Computed values

Q: What does rev-vdW-DF2 give for the reaction Pt(MeCp)* + H* → Pt* + MeCpH* on Si-terminated PtSi(011) (axes b < a < c) (MeCpH: 1-methylcyclopentadiene) (remark: the saddle is only one stage's, and another may be higher; DFT didn't follow the whole path; the saddle is mainly another motion than the bond's breaking)?
A: The d(Pt–C) at the transition state for the bond being cleaved is 2.14 Å, the C–H distance in the transition state, forming bond is 1.10 Å, the magnitude of the imaginary frequency at the transition state in the rigid-slab approximation is 47 cm^-1, the net Bader charge of the adsorbate at the transition state is -1.41 e and the ΔE<sub>ZPE</sub>‡ for the forward reaction is 0.09 eV.